compound & space group & case & theory & remark & result \\
\hline
monoclinic Ga2O3 & - & chromium at the gallium position, Ga_oct site, q = +1, 2 unpaired electrons, phonon–free-carrier scattering neglected, directional average & r²SCAN + T-matrix and Boltzmann transport & this method missed its lab check on dopants that give free carriers; the defect's scattering is probably a little low; leaves out scattering by the defect's spin or reorientation; the change in the bonds probably reaches beyond the atoms calculated & κ_lat(300 K) at a defect concentration of 1×10¹⁷ cm⁻³ 18.7 W/m-K; κL at 300 K with 1 × 10¹⁸ defects/cm³ 18.7 W/m-K; κL at 300 K with 1 × 10¹⁹ defects/cm³ 18.5 W/m-K; lattice thermal conductivity (LTC) with 1 × 10^20 defects/cm^3 at T = 300 K 16.8 W/m-K; lattice thermal conductivity at 300 K for a defect concentration of 1 × 10²¹ cm⁻³ 11.0 W/m-K \\
P & Cmce & cleavage on the (010) plane, black-phosphorus-type structure, axes a < c < b, cut between atomic planes 3.22 Å apart & r²SCAN+rVV10 & - & decohesion stress at 1.05 Å opening without atomic relaxation 1.93 GPa; decohesion stress at 1.4 Å opening without atomic relaxation 1.51 GPa; decohesion stress at 1.9 Å opening without atomic relaxation 1.00 GPa; decohesion stress at 2.6 Å opening without atomic relaxation 0.54 GPa; decohesion stress at 3.6 Å opening without atomic relaxation 0.28 GPa \\
TaC & #225 & yttrium diffusion via vacancies, Ta-site substitutional–vacancy pair, vacancy also on the Ta site & PBEsol on r²SCAN geometries & not checked against measurements & Eb(solute–vacancy), with Eb > 0 for attraction -0.06 eV \\
ZrHfO4 & #4 & potassium at an interstitial site, ordered phase of the alloy & HSE06 hybrid DFT & this charge state isn't settled & nearest-neighbor K-O distance (charge state -1) 2.27 angstrom; nearest-neighbor K-O distance (charge state -4) 2.23 angstrom; nearest-neighbor K-O distance (charge state -5) 2.23 angstrom \\
luzonite Ga3AlAs4 & P-43m & interstitial Cu, an ordered alloy & DD-RSH-CAM & a lower state may be missing; the guest may have taken a host atom's site; this method missed its lab check & lowest stable defect charge state -1 e \\
Al/Ta(110) (single adatom, 3% biaxial tensile strain) & - & - & transition-state theory on PBEsol with r²SCAN+rVV10's prefactor & not checked against measurements & hop frequency per pathway in the easiest direction at 25 °C 22000 s⁻¹; hop frequency per pathway in the easiest direction at 100 °C 1.1e+06 s⁻¹; hop frequency per pathway in the easiest direction at 250 °C 8.8e+07 s⁻¹; hop frequency per pathway in the easiest direction at 400 °C 1e+09 s⁻¹ \\
overall reaction MoCl4(g) + 10 SiH2Cl2(g) = MoSi2(s) + 8 SiHCl3(g) + 6 H2(g) & - & - & ωB97M(2) with measured sublimation enthalpies and rev-vdW-DF2's formation energy of the solid & the same calculation in ωB97M-V missed its lab check & reaction enthalpy at 298 K -5.60 eV \\
low-density a-InGaZnO4 (ρ = 4.75 g/cm³) & - & Zn atom (neighbours O at 1.87, 1.95, 2.17 and 2.27 Å; nearest metal Ga at 3.14 Å; 3.82 Å from the defect) at an O vacancy (charge +2; the missing O was bonded to 3 In and 1 Ga; nearest metals In at 2.0 Å, In at 2.2 Å, Ga at 2.4 Å, In at 2.8 Å and Zn at 3.6 Å) & r2SCAN meta-GGA & such values missed their lab check; a learned potential made the glass; includes a lasting rearrangement of the glass; the sign means little, as η is near 1 & ⁶⁷Zn quadrupolar coupling constant C_Q 45.1 MHz; EFG asymmetry parameter η 0.85 \\
InSe monolayer, free-standing, with one top-side Se point vacancy and one Ga atom & - & - & rev-vdW-DF2 on r²SCAN+rVV10 geometries & the same calculation in r2SCAN+rVV10 missed its lab check & saddle-point energy for permeation relative to the free atom -0.36 eV; energy at the top of the pass-through path measured from the adatom state on the pristine monolayer 1.00 eV \\
acetic acid adsorbed on bare diamond(100), with symmetric dimers (2×1) & - & coverage 0.99 per nm², intact & ωB97M-V//r²SCAN+rVV10 & the same calculation in r2SCAN+rVV10 missed its lab check; at best metastable, as a reacted form is lower in r2SCAN+rVV10 & adsorption energy (negative if bound) -2.15 eV \\
interstitial Pt in amorphous Cu50Zr50 & - & starting positions at the largest voids, after relaxation, mean over sites & r2SCAN meta-GGA & a learned potential made the glass & Pt Bader charge in the transition state for the lowest-barrier migration hop -1.85 e; Pt Bader volume in the transition state for the lowest-barrier migration hop 24.3 Å³; magnetic moment of Pt at the easiest hop's saddle 0 Bohr magnetons; first-neighbor distance of Pt at the saddle of the hop with the lowest activation energy 2.52 angstrom \\
rutile TiO2 & - & chromium at the titanium position, charge -1, spin 3/2, about D2h symmetry, nucleus: Ti with 6 O at 1.89 to 2.00 Å, 2.91 Å from the atom with the most spin, mean of 2 alike & PBEsol on HSE06 geometries & not checked against measurements & e²qQ/h of ⁴⁷Ti -15.3 MHz \\
fluorinated m-HfO2(-111) slab with 18.3 F atoms per nm² of surface & - & surface Hf atom (bonded to 4 O and 4 F; 2.4 Å below the adsorbate-free surface's top heavy atom) beside reacted AlHMe2 (split into CH3Al (on F) and CH4 (with no bond to the surface)), at a coverage of 0.76/nm² & HSE06 ΔSCF on r²SCAN+rVV10 geometries & its lab check passed, but had no case like this; the surface is metastable, as it has a lower form; its calibration, in a metal, may not carry over; other products may be lower; less sure, as electrons probably drifted into a level that the hole pulls down; less sure for a transition metal in a compound & Hf 4f7/2 BE (vs. E_vac of the adsorbate-free surface, one-point calibration to experiment) 22.89 eV \\
clean (110) surface of GaSb & - & recoil ejection of Sb from the surface, Sb recoil perpendicular to and away from the surface, outermost site, 3 Sb–Ga surface bonds, cell area 1.58 nm², 0 K & r2SCAN meta-GGA & - & mean length of its Sb-Ga bonds to the surface before the kick 2.65 angstrom; net Bader charge of the kicked antimony atom prior to recoil -0.28 e; mean Bader charge on the bonded Ga neighbors before the kick 0.32 e \\
rutile GeO2 (P42/mnm) with a 4.17% Zr fraction on the Ge sublattice (1.5×10²¹ cm⁻³) & - & periodically repeated neutral dopants, lattice constants fixed at the undoped r2SCAN values, no SOC & TASK on r²SCAN geometries & not checked against measurements & calculated band gap of the pristine host 3.386 eV; calculated gap between occupied and unoccupied bands of the doped supercell at the sampled k-points 3.622 eV \\
pristine Al(111) & - & C atom (in C11H10Co2O5; bonded to 2 C and 2 Co) of the adsorbed product of the step CCTBA → CO* + C11H10Co2O5* (CCTBA dissociates at its Co-C bond), at a coverage of 0.91/nm² & PBEsol ΔSCF on r²SCAN+rVV10 geometries & not checked against measurements; the product may have lower forms; a charge-transfer final state, so the main line may lie higher & core-level C 1s binding-energy shift (relative to C bonded to 2 C and 2 Co in gaseous CCTBA, after adding the adsorbate-free surface's work function) -1.99 eV \\
AbC AbC-stacked SnSSe/ZrS2 heterobilayer with SnSSe on top, ordered Se-Sn-S from the bottom & - & stacking sequence read from the bottom up, capital letters denote anions, lattice-matched by strain & DFT-LDA & not checked against measurements & VBM relative to the vacuum level above -6.294 eV; E_CBM w.r.t. the vacuum above the top surface -5.839 eV \\
amorphous In-Ga oxide (In:Ga = 3:1) & - & O atom (of a hydroxyl; neighbours Ga at 1.88 Å (which has 5 O), In at 2.16 Å (6 O), In at 2.63 Å (6 O); H at 0.991 Å; 0.99 Å from the defect) at interstitial H (charge -1; as a hydroxyl; nearest metals Ga at 2.3 Å, Ga at 2.4 Å, In at 2.8 Å, In at 3.0 Å and In at 3.1 Å) & r²SCAN ΔSCF & a learned potential made the glass; it may ionize in a larger cell; metals trap two of the electrons, and in HSE06 such forms are almost never as stable as charge +1; without the cell's charged background, about 0.2 eV higher per unit of positive charge & ΔBE(O 1s) relative to the O mean in the defect-free film 1.02 eV \\
the transition state of the gas-phase ligand exchange Ir(EtCp)(CO)2 + AlCl3 → IrCl(CO)2 + Al(EtCp)Cl2 & - & singlet path, step 1 of 2 & ωB97X-D3(BJ) & - & d(Al–C) for the bond formed by the reaction 2.06 angstrom; bond order (Mayer) of the Al–C bond formed on going from reactants to products 0.68 \\
In-Ga-Zn oxide (amorphous, 3:2:1 metal atomic ratio) & - & Ga atom (bonded to 4 O; 2.33 Å from the defect) at interstitial H (charge -1; as a hydroxyl; nearest metals Ga at 2.3 Å, Ga at 2.6 Å, Zn at 2.6 Å, Ga at 2.7 Å and In at 2.9 Å) & LAK on r²SCAN geometries & such values missed their lab check; a learned potential made the glass; it may ionize in a larger cell; metals trap two of the electrons, and in HSE06 such forms are almost never as stable as charge +1 & C_Q (e²qQ/h) of ⁷¹Ga 25.3 MHz \\
bilayer of boron phosphide on WSSe (Se-W-S from the bottom) sliding from AbA Bc to AbA Ca stacking & - & stacking sequence read from the bottom up, capital letters denote anions, lattice-matched by strain & DFT-LDA & not checked against measurements; the LDA lacks long-range dispersion & interlayer binding energy (in AbA Bc stacking) 13.16 meV/Å² \\
ferroelectric o-phase (Pca21) Hf0.5Zr0.5O2 (001) layer between two grounded W (110) contacts & - & 8 cation planes thick, ordered alloy, bcc W strained to fit the film, abrupt single-domain model, polarization counted from cubic fluorite, with Sr in place of all the outermost cations and 1 O removed for each outermost cation at its top interface & RPBE on r²SCAN+rVV10 geometries & not checked against measurements; such voltages were far off in lab checks, mostly with the wrong sign & internal bias voltage at zero displacement field (top minus bottom electron barrier height) -0.12 V \\
SiCN etching in water (cluster Si(CH3)(NH2)2-NHSiH3, Si-N bond broken by 2 HF) & - & associative mechanism, 3 additional explicit waters, preformed etchant complex at 1 mol/L & ωB97M-V/C-PCM//B3LYP-D4 & this method missed its lab check; probably overstates the barrier, as another protonated group would leave first; ωB97M-V's Si-N barriers are far below those from measured etch rates & Gibbs free energy of activation ΔG‡ at 25 °C for the greatest climb from the reactants or any previously reached minimum 39.6 kJ mol⁻¹; log10 of the Eyring rate constant per bond (s⁻¹) at 25 °C and 1 M preassociated etchant 5.9 \\
SH/H-terminated Ge(100)-(2×1) (one of each per dimer, all SH on the same side of the dimer row) & - & band of the Ge-H stretch of GeH bonded to three Ge (4 modes per cell) at the reacting site before the step S-H* + HfCl4 → S-HfCl3* + HCl, 1.3 nm² per periodic cell & GGA-PBEsol & - & harmonic freq. (intensity-weighted avg.) 2011 cm⁻¹ \\
β-ZrF4(100) with one added ZrF4 unit & - & ligand transfer F* + AlCl3 → Cl* + AlFCl2, which hands Cl to the added Zr atom (originally bonded to 6 F), 1.54 nm² cell & r²SCAN+rVV10 & - & new chlorine–zirconium bond length in the product 2.62 angstrom \\
gas-phase ion-pair formation e⁻ + Hf(OMe)3(OSiMe3) → Hf(OMe)2(OSiMe3)⁺ (rearranged) + OCH3⁻ + e⁻ & - & - & r²SCAN-D4//ωB97X-D3(BJ) & not checked against measurements & reaction threshold energy from thermochemistry at 0 K 9.12 eV \\
In-Ga-Zn oxide (amorphous, 1:2:1 metal atomic ratio) & - & O atom (bonded to 3 Ga; 2.62 Å from the defect) at an O vacancy holding one H (charge -1; as H on metal; the missing O was bonded to 1 In, 1 Ga and 1 Zn; nearest metals Ga at 1.6 Å, Zn at 1.7 Å, In at 2.5 Å, Zn at 3.2 Å and Ga at 3.2 Å) & HSE06 on r²SCAN geometries & such values missed their lab check; a learned potential made the glass; metals trap two of the electrons, and in HSE06 such forms are almost never as stable as charge +1 & nuclear quadrupole coupling constant C_Q of ¹⁷O 5.16 MHz \\
SiO2(101) (α-cristobalite, single SiOH: 4.9 nm⁻²) & - & C atom (in C5H14OSbSeSi; bonded to 2 H, O and C) of the adsorbed product of the step O-Sb(OEt)2* + Se(SiMe3)2 → O-Sb(OEt)(Se(SiMe3))* + SiMe3(OEt) (earlier: Sb(OEt)3 binds at O-H and loses OEt as EtOH), at a coverage of 0.61/nm² & r²SCAN ΔSCF on r²SCAN+rVV10 geometries & not checked against measurements; the product may have lower forms; less sure, as electrons probably drifted into a level that the hole pulls down & core-level C 1s binding-energy shift (relative to C bonded to 2 H, O and C in gaseous Sb(OEt)3) 0.13 eV; final-state (screening) part of the C 1s shift (relative to C bonded to 2 H, O and C in gaseous Sb(OEt)3) -0.57 eV \\
dissociation of adsorbed Al(C2H5)F2 into adsorbed AlF2 and C2H5 on the Al-terminated (110) surface of D0₂₃ ZrAl3 & - & - & RPBE//rev-vdW-DF2 & this method puts whole depositions too far uphill & reaction energy at infinite separation of the adsorbed species 0.34 eV \\
cubic GaAs & - & arsenic-on-gallium antisite defect neighboring boron at the gallium position, lowest-energy configuration for each charge state & DD-r²SCAN & - & lowest principal elastic dipole moment at charge +1 and EF = Ev (positive sign: defect expands the lattice) -8.9 eV; middle eigenvalue of the elastic dipole tensor, charge state +1, EF at the valence band maximum (positive for lattice expansion) -7.5 eV; highest principal component of the elastic dipole tensor, P_max (charge state +1, Fermi level at the valence band maximum, positive for expansion of the host) -2.2 eV \\
near-surface B out-diffusion in Mo(100) & - & areal density 1.3 B atoms/nm², from the strongest binding site no more than 2.15 Å below the surface to the strongest one on it & RPBE + harmonic transition-state theory on rescaled rev-vdW-DF2 geometries and vibrations & not checked against measurements; a host atom moved far off its site; metastable, as a structure with a displaced host atom lies lower; the saddle leads to a state with a displaced host atom & common logarithm of the first-order rate constant (s⁻¹) at 200 °C 7.7; common logarithm of the first-order rate constant (s⁻¹) at 300 °C 8.6; common logarithm of the first-order rate constant (s⁻¹) at 400 °C 9.3 \\
amorphous Ga-Zn oxide (Ga:Zn = 1:5) & - & O atom (neighbours Ga at 1.87 Å (which has 4 O), Zn at 1.99 Å (4 O), Zn at 2.01 Å (3 O), Zn at 2.05 Å (5 O); 3.15 Å from the defect) at an O vacancy holding one H (charge +1; as H on metal; the missing O was bonded to 2 Ga and 1 Zn; nearest metals Ga at 1.7 Å, Zn at 2.0 Å, Ga at 2.9 Å, Zn at 3.1 Å and Ga at 3.4 Å) & HSE06 on r²SCAN geometries & such values missed their lab check; a learned potential made the glass & nuclear quadrupole coupling constant C_Q of ¹⁷O 1.77 MHz; EFG asymmetry parameter η 0.08 \\